Computed values

4H-silicon carbide (P6_3mc), chlorine–vacancy defect pair (ClC–VC), h-site C next to h-site C, N↑ − N↓ equivalent to 1 μB with defect charge +2 and 0 μB with defect charge +1, not the ground-state form but a metastable one at charge +2 | HSE06 (remark: from an extrapolated curve; such barriers missed their lab check, and real ones can be far lower) | classical capture barrier from the configuration-coordinate curves (electron capture at charge +2): 1.42 eV